the aqueous cleavage of the Si-C bond of Si(OSiH3)2(OH)-CH3 (a cluster model of a low-k organosilicate) by OH⁻, 3 further explicit waters, etchant at 1 mol/L, associative path by r2SCAN-D4/SMD//B3LYP-D4 (remark: this method missed its lab check) -> free energy of activation ΔG$_{act}$ (25 °C, max. rise from reactants or any prior minimum) 139.5 kJ mol⁻¹, common logarithm of the transition-state theory (TST) rate per bond per second in 1 molar etchant at 25 °C -11.6
the aqueous equilibrium [Al(C6H5O7)(H2O)3] ⇌ [Al(C6H5O7)(OH)(H2O)2]⁻ + H⁺, ligand, in any protonation state: citrate by ωB97M-V/SMD//B3LYP-D4 with no outer waters and a literature proton hydration energy (remark: this method missed its lab check; the method's mean absolute error on like measurements is 4.1 log units) -> acid dissociation constant (pKa) at 25 °C 2.7, standard molar Gibbs energy of reaction at 25 °C 15.5 kJ mol⁻¹
wurtzite AlN with Ga on 12.5% of the cation sites and Y on 12.5% of the cation sites, stress-free, one quasi-random Al36Ga6Y6N48 cell by HSE06 -> c-axis longitudinal acoustic velocity with piezoelectric stiffening 9.15 km/s
SiO$_2$ in P3$_1$21, trigonal, α-quartz, uniaxial compression along [0001], all other stress components relaxed by r²SCAN -> strain perpendicular to both the compression axis and [2$\bar{1}$$\bar{1}$0] at 0.8% axial shortening 0.1 %, strain perpendicular to both the compression axis and [2$\bar{1}$$\bar{1}$0] at 2% axial shortening 0.3 %, strain perpendicular to both the compression axis and [2$\bar{1}$$\bar{1}$0] at 4% axial shortening 0.7 %, strain perpendicular to both the compression axis and [2$\bar{1}$$\bar{1}$0] at 6% axial shortening 1.3 %, strain perpendicular to both the compression axis and [2$\bar{1}$$\bar{1}$0] at 8% axial shortening 2.1 %, strain perpendicular to both the compression axis and [2$\bar{1}$$\bar{1}$0] at 10% axial shortening 3.0 %
gas-phase reaction SiH → Si + H by a collision-limit estimate on PBE0-D3(BJ) (remark: not checked against measurements) -> upper bound on log10(k∞/s⁻¹) at 200 °C -17.1, upper bound on log10(k∞/s⁻¹) at 300 °C -11.5, upper bound on log10(k∞/s⁻¹) at 400 °C -7.5
isolated neutral V–Cd diatomic system, positive sign corresponds to δ+ on Cd, lowest electronic state obtained by scalar-relativistic r2SCAN -> μ at 2 Å separation -0.59 D, μ at 2.2 Å separation -0.75 D, μ at 2.4 Å separation -0.83 D, μ at 2.6 Å separation -0.86 D
elementary step *SiN → *N + *Si on Mo(321) by r2SCAN+rVV10//rev-vdW-DF2 (remark: the same calculation in rev-vdW-DF2 missed its lab check; the barrier may be too low, as DFT didn't follow the whole path) -> activation barrier relative to the adsorbed reactant 0.44 eV
wurtzite AlN in P63mc, Al on N's site, charge -1, spin 1/2, about Cs symmetry, nucleus: Al with 4 Al at 2.25 to 2.27 Å, part of the defect and with the most spin by r2SCAN on HSE06 geometries -> aluminum-27 nuclear quadrupole coupling eQV_zz/h 23.5 MHz, Voronoi atomic spin population ρ 0.387 electrons
reaction Sb(OH)$_2$(g) → Sb(OH)(g) + OH(g) by PBE0-D3(BJ)//ωB97X-D3(BJ) (remark: not checked against measurements) -> D_0 3.31 eV
[CeF3(H2O)3] in aqueous solution, distorted octahedral geometry, doublet spin state by B3LYP-D4/C-PCM with no outer waters -> d(Ce–F) 2.229 angstrom, shortest Ce–O$_w$ bond distance 2.654 angstrom, longest Ce–OH2 bond length 2.666 angstrom
a-In-Ga-Zn-O (In:Ga:Zn = 4:2:3) containing an O_i defect, at a site where it rests at charge 0 as a peroxide ion, with O bonded to Ga at 1.96 Å, Zn at 2.07 Å, and O bonded to Zn at 2.19 Å, In at 2.29 Å, In at 2.37 Å, Fermi level at the conduction band minimum, against ½O2 by r²SCAN (remark: a learned potential made the glass; not checked against measurements, and a related check on crystals missed; one site in one model) -> E$_f$ (q = 0) 0.64 eV, E$_f$ (q = -2) -0.08 eV
CuAu-I ordered InGaAs2 in P-4m2, vacancy of In, net spin 1 μB at charge 0 and 2 μB at charge -1 by HSE06 (remark: a lower electronic state was found; such values missed their lab check) -> relaxation energy in charge state 0, from the equilibrium geometry of charge state -1 0.07 eV, Huang–Rhys factor on the q = 0 potential energy surface, starting from the q = -1 structure 7.6, effective vibrational quantum ħΩ at charge 0 along the generalized coordinate Q between charge states 0 and -1 7 meV, relaxation energy in charge state -1, from the equilibrium geometry of charge state 0 0.39 eV, Huang–Rhys factor on the q = -1 potential energy surface, starting from the q = 0 structure 47, effective vibrational quantum ħΩ at charge -1 along the generalized coordinate Q between charge states 0 and -1 8 meV
4H-SiC in P63mc, vacancy of Si next to interstitial H, 4H polytype, charge 0, spin 3/2, on the hexagonal site of Si, about C3v symmetry, nucleus: C with 1 H at 1.11 Å and 3 Si at 1.87 Å, 3.34 Å from the atom with the most spin by r2SCAN on HSE06 geometries (remark: a state with opposed spins is lower; not HSE06's ground state) -> Voronoi atomic spin population ρ 0.045 electrons
unsupported (100) nanosheet comprising 6 cationic layers of antipolar Pbca-HfO$_2$, Miller indices referred to a 10.0 × 5.2 × 5.0 Å cell, 2 HF adsorbed per 26 Å² surface cell on each side by HSE06 on r2SCAN+rVV10 geometries (remark: not checked against measurements; sensitive to the arrangement of H; the k-mesh can miss a band edge) -> energy from the valence band maximum to the vacuum level (average of both surfaces) 8.98 eV, electron affinity χ (two-surface average) 2.75 eV, calculated band-gap energy (counting any surface states) 6.23 eV
PtCl2(CO)2 + CH3OH → PtH(CH3O)Cl2(CO)2 (gas phase, oxidative addition) by CCSD(T)//ωB97X-D3(BJ) (remark: the same calculation in ωB97M-V missed its lab check on activation energies; its basis overbinds saddles with such heavy atoms, so the barrier is probably too low) -> ΔH‡ (298 K, singlet path, vs. separated reactants) 251.1 kJ mol⁻¹
isolated neutral Sn–Au diatomic system, most stable electronic state found, E = 0 for the dissociated atoms by scalar-relativistic LDA (remark: not checked against measurements) -> interaction energy at a separation of 0.9 Å 504.5 eV, interaction energy at a separation of 1 Å 319.7 eV, interaction energy at a separation of 1.1 Å 205.6 eV, interaction energy at a separation of 1.2 Å 133.3 eV, interaction energy at a separation of 1.3 Å 85.24 eV, interaction energy at a separation of 1.4 Å 54.04 eV